Calculated properties

formula & symmetry & functional & computed band gap [eV] \\
\hline
Mg8S6TeSe & I-42m & GGA-PBEsol & 2.16 \\